Simulation summary

* bare W(110), Cl atom (bonded to 3 W of the surface; one of 2 alike) of reacted SOCl2 (split into S (on W), O (on W) and 2 × Cl (on W)), coverage 0.88 per nm²: r2SCAN on r2SCAN+rVV10 geometries (remark: other products may be lower) ground-state Bader charge of Cl -0.64 e, final-state Bader charge of Cl, including the core-hole charge -0.13 e, Bader electrons gained by the adsorbate upon core-hole creation (overestimates the charge transfer) 0.51
* TiC in Fm-3m, interstitial Cl, most stable site, Cl takes a site of C and pushes that atom out, Cl next to 6 Ti and 4 C, host C displaced off the lattice sites: r²SCAN QTAIM atomic charge q(Cl) -0.87 e, Bader atomic volume of chlorine 15.3 Å3
* pristine (1̄11) facet of m-HfO₂, Cl atom (bonded to 2 Hf of the surface) of reacted SiMeCl3 (split into CH3Cl2Si (on Hf and O) and Cl (on Hf)), θ = 0.76 nm⁻²: r2SCAN on r2SCAN+rVV10 geometries (remark: other products may be lower) ground-state Bader charge of Cl -0.72 e, final-state Bader charge of Cl, including the core-hole charge 0.01 e, Bader electrons gained by the adsorbate upon core-hole creation (overestimates the charge transfer) 0.23
* bare (001) surface of C54-TiSi₂, Cl atom (bonded to Ti of the surface; one of 2 alike) of reacted MoOCl4 (split into Cl2Mo (on Si and Ti), O (on Si and Ti) and 2 × Cl (on Ti)), θ = 0.64 nm⁻²: r2SCAN on r2SCAN+rVV10 geometries (remark: the thin slab distorts; the surface is metastable, as it has a lower form; other products may be lower) ground-state Bader charge of Cl -0.62 e, final-state Bader charge of Cl, including the core-hole charge -0.01 e, Bader electrons gained by the adsorbate upon core-hole creation (overestimates the charge transfer) 0.49
* clean p(2×2)-reconstructed Si₀.₅Ge₀.₅(100) surface with asymmetric dimers, Cl atom (bonded to Ta; Cl-Ta 2.31 Å; one of 3 alike) of intact adsorbed TaCl5, θ = 0.82 nm⁻²: r2SCAN on r2SCAN+rVV10 geometries (remark: one random arrangement of the alloy; partly dissociated, with a bond stretched by over 18%; less sure, as electrons probably drifted into a level that the hole pulls down) final-state Bader charge of Cl, including the core-hole charge 0.05 e, Bader electrons gained by the adsorbate upon core-hole creation (overestimates the charge transfer) 0.31
* bare Si(100), with buckled dimers (p(2×2)), Cl atom (bonded to Mo) of intact adsorbed MoCl5, coverage 0.85 per nm²: r2SCAN on r2SCAN+rVV10 geometries (remark: may be in another magnetic state; at best metastable, as a reacted form is lower) ground-state Bader charge of Cl -0.44 e
* TiN(111)/orthorhombic Hf₀.₅Zr₀.₅O₂/TiN(111) stack, added Cl atom (bonded to 3 Ti at 2.46 to 2.60 Å and 2 Zr at 2.49 to 2.53 Å; 1.6 Å into the orthorhombic Hf0.5Zr0.5O2 from the electrode's outer plane that the polarization points towards) at Cl on O's site (1.6 Å into the orthorhombic Hf0.5Zr0.5O2 from the electrode's outer plane that the polarization points towards) in a stack: r²SCAN (remark: one small model of the interface; includes a wider rearrangement of the stack; atoms move off their sites; the stack's own moments are left out) ground-state Bader charge of Cl -0.94 e, number of electrons gained by the core-ionized atom in bands within ~1 eV of EF 0.05
* bare bixbyite Y2O3(111), Cl atom (in Cl3Hf; bonded to Hf) of reacted HfCl4 (split into Cl3Hf (on O and Y) and Cl (on Y)), coverage 0.52 per nm²: r2SCAN on r2SCAN+rVV10 geometries (remark: other products may be lower) ground-state Bader charge of Cl -0.66 e, final-state Bader charge of Cl, including the core-hole charge 0.08 e, Bader electrons gained by the adsorbate upon core-hole creation (overestimates the charge transfer) 0.25
* clean β-Si₃N₄(101̄0) slab, Cl atom (bonded to H, and to Si of the surface) of intact adsorbed HCl, θ = 0.76 nm⁻²: r2SCAN on r2SCAN+rVV10 geometries (remark: at best metastable, as a reacted form is lower; less sure, as electrons probably drifted into a level that the hole pulls down) final-state Bader charge of Cl, including the core-hole charge 0.18 e, Bader electrons gained by the adsorbate upon core-hole creation (overestimates the charge transfer) 0.29
* pristine AlN(101̄0), Cl atom (bonded to Si; one of 4 alike) of intact adsorbed Si2Cl6, θ = 1.08 nm⁻²: r2SCAN on r2SCAN+rVV10 geometries (remark: at best metastable, as a reacted form is lower) ground-state Bader charge of Cl -0.72 e, final-state Bader charge of Cl, including the core-hole charge 0.02 e, Bader electrons gained by the adsorbate upon core-hole creation (overestimates the charge transfer) 0.24, range (max − min) of Cl 2p3/2 shifts over like atoms in the initial-state approximation 0.26 eV